Simulation summary

orthorhombic NiIr₂Si₆ (space group No. 71) by PBEsol -> DOS within ~0.4 eV of E_F 0.250 states/eV per atom
CuPt-type In₀.₅Ga₀.₅As, (112̄0) slab, 8.4 Å thick film by PBE -> mean nearest-neighbour distance 2.528 Å, film thickness t from the outermost nuclear positions 7.150 Å, minimum nearest-neighbour distance 2.475 Å